DFT results

compound & space group & case & theory & remark & result \\
\hline
W$_{2}$Te$_{3}$S & - & freestanding sheet & LDA & doubtful: it includes the strain energy of another functional's geometry & formation energy -0.22 eV per atom \\
MoZnBa$_{2}$O$_{6}$(110) & Fm$\bar{3}$m, no. 225 & 8.7 Å thin film & WC & - & ionization energy 5.30 eV \\
Na3AgIn2 & Fd-3m & neutral Ag vacancy, 24-atom cell & r2SCAN & doubtful: the average over energy may be far from the value at the Fermi level itself, and can even change the other way & density of states within about 0.4 eV of the Fermi level 0.329 states/eV per atom \\
Zr$_{2}$Hf$_{3}$S$_{3}$Se$_{7}$ & P3m1, no. 156 & point defect Cl$_{S}$ (site 3 of 3), sublattice concentration 1/9 & r2SCAN+D3(BJ) & doubtful: the moment doesn't fit the electron count, so bands are partly filled on this k-mesh & net spin moment of the cell 0.518 μB; largest spin moment on one atom 0.067 μB \\